Computed values

BaSr2BiI2Br [P4/mmm] by r2SCAN → volume per atom 44.7 Å^3/atom
wurtzite BeSe [P6<sub>3</sub>mc] by r2SCAN → volume per atom 17.2 Å^3/atom